Simulation summary

Yttrium substituting for thulium in cubic Laves phase TmAl2 (1 in 8) was studied in PBEsol, where its substitutional energy equals -0.2 eV.